Calculated properties

When InSb (F-43m) with O on 3.12% of the Sb sites (4.5×10²⁰ cm⁻³) (periodic array of neutral dopants, at the undoped r2SCAN+rVV10 lattice, no spin-orbit coupling) is calculated with LAK on r²SCAN geometries (remark: not checked against measurements), the computed intrinsic band gap of the host material is 0.349 eV. We ran hybrid DFT (HSE06) on an O-vacancy complex with 2 N in place of 2 neighboring O, near the interface between amorphous Al2O3 and the amorphous SiO2 beneath it (z = 1.2 Å into amorphous Al2O3, with z = 0 at interface 1) (remark: one site in one model; includes a wider rearrangement of the stack; an unsure charge correction; this method missed its lab check) and found that its (0/-1) charge transition level above the VBM of amorphous Al2O3 is 3.80 eV and its (-1/-2) charge transition level above the VBM of amorphous Al2O3 is 4.29 eV. When gaseous GaMe(NiPr2) (name: (diisopropylamido)(methyl)gallium) is calculated with binary-encounter-Bethe (BEB) theory on Hartree-Fock orbitals with an ωB97M-V threshold (remark: this method missed its lab check), the peak total electron-impact ionisation cross-section is 24.0 Å². When isomerization of cyclic C(CH)CHCHCHCH(ads) to CHCHCHCHCCH(ads) over Hf/N-terminated HfN (100) is calculated with rev-vdW-DF2 (remark: not checked against measurements), the ΔE of reaction with adsorbates at infinite separation is 0.79 eV. When 4H-SiC (P63mc) with Ti on 2.78% of the Si sites (1.3×10²¹ cm⁻³) (periodic array of neutral dopants, site beside 4 C (quasi-cubic), at the undoped r2SCAN lattice, site symmetry 3m) is calculated with DFT (r2SCAN) (remark: not checked against measurements; another form is close in energy, and other methods may prefer it), the relative c-axis expansion expected on cell optimization is 0.158 %, the lattice strain perpendicular to the c axis upon cell relaxation is 0.286 %, the lattice strain Δa/a0 normalised by the number of dopant atoms per unit volume is 1.81 Å³ and the computed strain-induced band-gap shift (dopant lattice strain only) is 0.007 eV. We ran harmonic transition-state theory on rev-vdW-DF2 on the reaction CH3OH* → CH3* + OH* on Ru(0001) precovered with 2.0 CH2CHCHCH2 per nm² (1.02 nm² cell) (remark: this method missed its lab check on clean surfaces' barriers; a structure isn't fully relaxed; a lower path, on which other bonds change too, may exist) and found that its log10 of the forward rate constant in s⁻¹ at 200 °C is 1.7, its log10 of the forward rate constant in s⁻¹ at 300 °C is 4.1, its log10 of the forward rate constant in s⁻¹ at 400 °C is 5.8, its log₁₀(k_−1/s⁻¹), reverse step, per site with θ = 1 for each reacting adsorbate, T = 300 °C is -4.3 and its log₁₀ of the reaction probability per gas-surface collision at 300 °C, without blocking by the layer is -7.6. We ran rev-vdW-DF2 with HSE06 band edges on a substitutional Nb impurity in Ge (μi = μi(pure element) for every species) (remark: an unsure finite-size correction; not checked against measurements) and found that its defect formation enthalpy with the Fermi energy at midgap is 2.84 eV and its preferred defect charge q with the electron chemical potential at mid-gap is -1 e. We ran ωB97M-V/SMD//B3LYP-D4 on aqueous Si–N bond cleavage in Si(NH2)2F-N(SiH3)2 (Si3N4 cluster model) by H2O with the assistance of NH3 (associative pathway, 3 additional explicit waters, etchant concentration 1 mol/L) (remark: this method missed its lab check; the change with temperature is unreliable; probably overstates the barrier, as another protonated group would leave first; ωB97M-V's Si-N barriers are far below those from measured etch rates) and found that its Gibbs energy of activation at 80 °C taken as the largest increase from the reactants or any preceding minimum is 76.7 kJ/mol and its log10 k (Eyring, per bond, k in s⁻¹, 80 °C, 1 M etchant) is 1.5. We ran r²SCAN+rVV10 on a freestanding rutile-type TiO2 (P42/mnm) nanosheet with (110) faces and a thickness of 6 cation layers (p(2×1), clean surfaces, 1 Si on Ti sites per 38 Å², dopants in the top cation layer) (remark: not checked against measurements) and found that its effective coordination number averaged over Si sites is 4.9, its mean silicon bond length ⟨d⟩ is 1.761 Å, its mean Bader charge qB of silicon is 3.20 e and its average change in host bond vectors far from the dopant sites is 0.00 Å. We ran HSE06 on r²SCAN geometries on an O atom (bonded to 3 In at 2.04 to 2.12 Å) (the higher in coupling of 2 such) in amorphous In-Zn oxide (In:Zn = 2:1) (defect-free, quenched sample 3) (remark: such values missed their lab check; a learned potential made the glass) and found that its ¹⁷O quadrupole coupling C_Q (eQV_zz/h) is 4.30 MHz. We ran DD-PBE0 on HSE06 geometries on an O vacancy adjacent to an Y atom occupying a Zr lattice site in HfZrO4 (space group Pc) (polar orthorhombic phase, Hf and Zr in alternate (001) planes, charge 0, spin 1/2, on the O site with 1 Hf and 2 Zr at a mean 2.11 Å, about C1 symmetry, nucleus: O with 2 Zr at 2.06 to 2.28 Å and 2 Hf at 2.13 to 2.25 Å, 5.48 Å from the atom with the most spin) and found that its ¹⁷O A_iso is -9.73 MHz, its axial component of the ¹⁷O hyperfine tensor, (A∥ − A_iso)/2 is -1.67 MHz, its CQ(¹⁷O) is -1.11 MHz and its Voronoi spin population of the atom is 0.010 electrons. When SiClI2 adsorbed on Ni/Si-terminated NiSi(010) (axes b < a < c) is calculated with rev-vdW-DF2, the minimum Si-Si bond length between adsorbate and surface is 2.34 Å, the smallest bond length between I of the adsorbate and Ni of the surface is 2.70 Å, the adsorbate Cl–Si bond length is 2.07 Å and the maximum Si-I bond length within the adsorbate is 2.56 Å.